## ZnGaAlO4 (Imma), (001) biaxial strain, ε = +1%
GLLB-SC results
computed lowest direct band-gap energy E_dir: 5.534 eV

## PdCo2Ni (P21/m), (100) biaxial strain, ε = +2%
EAM (force field) results
V/N: 12.5 Å³ per atom

## ScIn3Al2N6 (Cm)
PET-OMat-S (machine-learned potential) results
bulk modulus B: 140 GPa

## Hg4S3Se (P3m1)
MACE-MPA-0 (machine-learned potential) results
V/N: 28.1 Å³ per atom

## FeCo3 (Pmm2), (001) biaxial strain, ε = -1%
rev-vdW-DF2 results
magnetization M: 1.74 μB/atom

## Al2SeS (P-6m2)
PBE+D3(BJ) results
remark: doubtful
V/N: 23.0 Å³ per atom

## CO2 (P42/mnm)
HSE06 results
computed lowest direct band-gap energy E_dir: 2.521 eV

## B20 CoSi, (111) biaxial strain, ε = +1%
PBE results
V/N: 11.0 Å³ per atom

## Cs4PbCl6 (R-3c)
PET-OMAD-S (machine-learned potential) results
V/N: 36.8 Å³ per atom

## ZrTiSi2 (P21/m), +1.6% biaxial strain in the (001) plane
MACE-MPA-0 (machine-learned potential) results
E_strained − E_unstrained: 6.728 meV per atom
average of the two in-plane principal stresses (tension taken as positive): 4.049 GPa

## NbW2MoS5Te3 (Pm), (001) biaxial strain, ε = -3%
LDA results
V/N: 19.2 Å³ per atom

## Cs2TiF6 (P-3m1), +2.4% strain applied along the [1-100] axis
HSE06 results
computed lowest direct band-gap energy E_dir: 7.107 eV

## Ta2O5 (Cmmm), -1% strain applied along the [010] axis
LDA results
E_strained − E_unstrained: 1.265 meV per atom
uniaxial stress (+ tensile, − compressive): -2.878 GPa

## SnGe (I-4m2), (110) biaxial strain, ε = -1%
LDA results
density of states within about 0.2 eV of the Fermi energy: 0.408 states/eV per atom
mean carrier speed at the Fermi energy: 13.14 10⁵ m/s
E_strained − E_unstrained: 2.045 meV per atom
average of the two in-plane principal stresses (tension taken as positive): -1.531 GPa

## InGa3P4 (R3m), (0001)-plane biaxial strain: +3%, cell clamped out of plane
GFN1-xTB (tight binding) results
E_strained − E_unstrained: 20.07 meV per atom
average of the two in-plane principal stresses (tension taken as positive): 4.316 GPa

## ScIn3N4 (Pm-3m)
PET-OMAD-S (machine-learned potential) results
V/N: 12.3 Å³ per atom

## MgZnO2 (Cm)
rigid-ion Morse (force field) results
V/N: 11.8 Å³ per atom

## SrSnS3 (Amm2), at 4.5 GPa
revPBE results
density of states within about 0.2 eV of the Fermi energy: 0.220 states/eV per atom

## K4Ga4SSe7 (P3m1), pressurized to 2 GPa
PBE+D3 results
computed VBM–CBM gap: 0.00 eV

## LaCu2Si2 (I4/mmm), +3% strain applied along the [110] axis
LDA results
density of states within about 0.2 eV of the Fermi energy: 0.296 states/eV per atom
E_strained − E_unstrained: 6.626 meV per atom
uniaxial stress (+ tensile, − compressive): 4.040 GPa

## Tm2MnGe3 (C2/m)
PBE results
enthalpy of formation: -0.55 eV atom⁻¹

## GeSi7 (Cm)
GFN1-xTB (tight binding) results
computed VBM–CBM gap: 0.34 eV

## SrTiO3 (P4mm), +0.8% biaxial strain in the (001) plane
r2SCAN results
electron effective mass: 0.62 m_0
measured: SrTiO3 (Pm-3m): electron mass = 1.3 m_e (density-of-states, degenerate n-type, Schottky barrier tunnelling)

## InAlP2 (P-4m2)
PBE results
V/N: 23.4 Å³ per atom

## TaMo3S7Te (Cm), (100) biaxial strain, ε = -0.5%
r²SCAN+D3(BJ) results
V/N: 19.0 Å³ per atom

## pyrochlore Cd2Ta2O7, (001) biaxial strain, ε = +1.5%
PBEsol results
computed VBM–CBM gap: 1.89 eV
measured: unstrained Cd2Ta2O7 (Fd-3m): band gap = 3.35 eV

## Cu3Au-type MnNi3
r²SCAN+rVV10 results
remark: doubtful
mean carrier speed at the Fermi energy: 4.214 10⁵ m/s

## Ru2Co2CuAl3 (P2/m), (001) biaxial strain, ε = -1.5%
SevenNet-0 (machine-learned potential) results
E_strained − E_unstrained: 3.031 meV per atom
average of the two in-plane principal stresses (tension taken as positive): -2.483 GPa

## La2YTiO6 (P3m1)
PBEsol results
theoretical density: 6.172 g cm⁻³
mean nearest-neighbour distance: 2.229 Å
unit-cell edge length a: 3.720 Å
lattice parameter c: 11.46 Å
average distance from the Ti site to its 4 nearest neighbors: 2.108 Å

## Ba2SnTiO6 (Amm2), +1.5% strain applied along the [010] axis
PBEsol results
unit-cell edge length a: 8.024 Å
length of lattice vector b: 5.877 Å
lattice parameter c: 5.811 Å
theoretical density: 6.511 g cm⁻³
mean nearest-neighbour distance: 2.127 Å
d_min(Ba–first shell): 2.815 Å

## MoP2 (C2/m), -2% strain applied along the [010] axis
PBEsol results
density of states within about 0.2 eV of the Fermi energy: 0.208 states/eV per atom
E_strained − E_unstrained: 5.655 meV per atom
uniaxial stress (+ tensile, − compressive): -6.339 GPa

## Au2ZnSnS4 (I-42m)
HSE06 results
computed lowest direct band-gap energy E_dir: 0.275 eV